Simulation summary

We ran r²SCAN+SOC on S substituting for P (5-fold site) in Ca2Ni4ZnP3 (space group C222) (1 in 9) and found that its electronic DOS in a window of about ±0.4 eV centered on the Fermi energy is 0.511 states/eV per atom.

When Ti$_{Zr}$ in orthorhombic InZrSb$_2$ (space group Amm2) (1 in 6) is calculated with MS-PBEl, the electronic DOS in a window of about ±0.4 eV centered on the Fermi energy is 0.371 states/eV per atom.

We ran r2SCAN on tetragonal Sr$_2$RaF$_6$ (space group I4/mmm) and found that its electron effective mass is 0.57 m₀.

When the tetragonal ZnRhHf$_2$ (110) surface (space group P4/mmm) (4.6 Å film) is calculated with r²SCAN+rVV10+SOC, the work function φ is 4.38 eV.

When the hexagonal ZnPtBa (11$\bar{2}$0) surface (space group P6$_3$/mmc) (6.6 Å film) is calculated with optPBE-vdW, the electronic DOS in a window of about ±0.2 eV centered on the Fermi energy is 0.437 states/eV per atom.

When neutral Ti$_{Au}$ in tetragonal Al$_2$AuTi$_3$ (space group P4/mmm) (24-atom cell) is calculated with PBEsol, the electronic DOS in a window of about ±0.4 eV centered on the Fermi energy is 1.035 states/eV per atom.

When Cd$_{Fe}$ in L12 Pd$_3$Fe (space group Pm$\bar{3}$m) (1 in 8) is calculated with HSE06 (remark: doubtful: it includes the strain energy of another functional's geometry), the substitution energy E$_{sub}$ is -0.08 eV.

When K$_{Ba}$ in tetragonal Zn$_4$Mg$_4$Ba$_3$ (space group I$\bar{4}$2m) (1 in 9) is calculated with r²SCAN+SOC, the electronic DOS in a window of about ±0.4 eV centered on the Fermi energy is 0.756 states/eV per atom.

When a neutral Cr vacancy in CrIr5 (space group Amm2) (36-atom cell, Cr-rich) is calculated with PBEsol, the formation energy is 2.80 eV.

When Cl$_{Se}$ in cubic Ag$_3$AsSe$_4$ (space group P$\bar{4}$3m) (1 in 16) is calculated with mTASK, the electronic DOS in a window of about ±0.4 eV centered on the Fermi energy is 0.311 states/eV per atom.

We ran LDA on the tetragonal GaIn$_2$Te$_3$ (100) surface (space group I4/mmm) (4.3 Å film) and found that its work function φ is 4.94 eV.

We ran r²SCAN+rVV10 on rhombohedral CuNiCo$_5$ (space group R3m) (remark: doubtful: it includes the strain energy of another functional's geometry) and found that its ΔH$_f$ is 0.03 eV per atom.